Calculated properties

Compound  Symmetry  Method  Remark  Volume [Å³ per atom]
TaTi3V4Si4  I4mm  PET-MAD-S 1.6 (machine-learned potential)  -  14
Y4BiS3  Cmmm  GGA-PBEsol  -  23
Pd3Cu  P63/mmc  BEEF-vdW  -  15
Zr6Al2P  P-62m  N12  -  20
ordered In0.5Al0.5Se  P-1  GGA-PBEsol  -  26
Ba6SbAsCl2Br4  I4/mmm  LDA  -  39
ordered Cd1.5Hg2.5BeSTe4  Pm  HSE  -  31
PtPd2Al  I4/mcm  r²SCAN  -  15
Ag2CdSiS4  I-42m  r²SCAN  -  22
BaMgAuGa2  Imm2  GGA-PBEsol  -  23
GaAl7Sb7As  Pmm2  HSE  -  29
Mg3Zr4  P63/m  PET-OMAD-S (machine-learned potential)  -  22
LaTi2Rh2  I4/mmm  r²SCAN  -  20
Ag2Cu7Al3  Imm2  r²SCAN  -  13
Ba2AgCu  P21/m  r²SCAN  -  35
LiZrPtGa  F-43m  r²SCAN+rVV10  -  16
CoCuCr2O8  C2/m  MACE-MPA-0 (machine-learned potential)  -  13
SnHgS2  P-3m1  HSE  doubtful: it relaxed to a cell whose proportions differ from the given one's by over 8%  29
Rh3CuGa4  I4/mmm  r²SCAN  -  14
ordered BiAsSe2Te0.25S0.75  Pm  MACE-MPA-0+D3(BJ) (machine-learned potential)  -  26
BeCN2  I-42d  HSE  -  9
TbPd2Ge2  I4/mmm  GGA-PBEsol  -  18
PtGeS4  P2/m  LDA  doubtful: it relaxed to a cell whose proportions differ from the given one's by over 8%  18
SnZn3S4  P-43m  HISS+SOC  -  23